First-principles data

Compound & Symmetry & Method & Cell volume per atom [Å³ per atom] \\
\hline
Fe$_3$Gd$_2$Si$_5$ & P4/mnc & r2SCAN & 14.9 \\